Y3AsTe2 in P-3m1 / PET-OMat-S (machine-learned potential) (remark: without LO-TO splitting) / highest zone-center phonon frequency 200 cm-1
LiRh2NiC in P4/mmm, #123, constrained to the MgRh2NiC lattice / rev-vdW-DF2 / theoretical band gap 0.0 eV
CaB2SiS6 in P1, #1 / hybrid DFT (HSE06) (remark: doubtful) / hole mass (harmonic mean over directions) 1.022 m_e
NbCr3 in Immm, on the lattice of VCr3 / hybrid DFT (HSE06) / lowest optical phonon at the zone centre (negative if imaginary) 231.9 cm⁻¹